Calculated properties

Q: What does DFT-PBEsol give for lead diselenide (I4/mcm) (+0.75% uniaxial strain along [100])?
A: The total energy per atom referenced to zero strain is 0.161 meV/atom and the uniaxial stress (tension positive) is 0.263 GPa.

Task: estimate the vdW-DF2 result for AcSBr (P4/nmm) (+2.4% uniaxial strain along [001]).
Answer: total energy per atom referenced to zero strain 3.906 meV/atom and uniaxial stress (tension positive) 1.574 GPa